Simulation summary

## bare Cu(111), C atom (in C6H16NSi; bonded to 3 H and C; one of 4 alike) of reacted SiH3(NiPr2) (split into C6H16NSi (on Cu) and H (on Cu)), coverage 1.14 per nm²
PBEsol ΔSCF on r2SCAN+rVV10 geometries results
remark: not checked against measurements; other products may be lower; the hole is probably overscreened in this small cell; a charge-transfer final state, so the main line may lie higher
vacuum-referenced C 1s binding-energy shift (work function of the adsorbate-free surface added) vs. gas-phase SiH3(NiPr2) (C bonded to 3 H and C): -0.16 eV

## regular As-As bond with added F near the interface of Al2O3 on As-terminated In0.5Ga0.5As(001), at a depth of 1.2 Å in In0.5Ga0.5As, measured from interface 1 between its upper As-terminated (001) face and Al2O3
HISS results
remark: one site in one model; shallow levels aren't counted; the passivant doesn't stay bonded at the defect; includes a wider rearrangement of the stack
thermodynamically stable charge state for E_F at the In0.5Ga0.5As valence band maximum: 0.00 e
most stable defect charge when the Fermi energy is at the bottom of the In0.5Ga0.5As conduction band: -1 e

## chd adsorbed on Si-terminated Mo3Si(110), chd: 1,3-cyclohexadiene
rev-vdW-DF2 results
remark: this method missed its lab check
E_ads (negative if bound): -1.43 eV
E_f (vs. CH4(g), H2(g)): 5.12 eV

## isolated neutral Zr–Tl atom pair, lowest state found, referenced to the free atoms
scalar-relativistic Hartree-Fock results
remark: not checked against measurements
V(r = 0.35 Å): 10901.2 eV
V(r = 0.4 Å): 7511.8 eV
V(r = 0.45 Å): 5255.1 eV
V(r = 0.5 Å): 3751.9 eV
V(r = 0.6 Å): 2062.5 eV
V(r = 0.7 Å): 1213.3 eV